Simulation summary

compound & case & functional & remark & result \\
\hline
CH2OH adsorbed on Ir(111) precovered with 9.7 O per nm² & 1.03 nm² cell & rev-vdW-DF2 & the layer rearranges into a higher form than its reference, and a lower one may exist; the search may have missed a lower arrangement of the layer & shortest interfacial C–Ir bond, adsorbate C to surface Ir 2.19 Å; C-H bond length of the adsorbed species 1.10 Å; C-O bond length of the adsorbed species 1.38 Å; O-H bond length of the adsorbed species 0.98 Å \\
CH3 adsorbed on Al/Ir-terminated IrAl(110) precovered with 7.8 CH3 per nm² & 1.02 nm² cell & rev-vdW-DF2 & - & shortest interfacial C–Ir bond, adsorbate C to surface Ir 2.15 Å; maximum C–H bond distance in the adsorbate 1.10 Å \\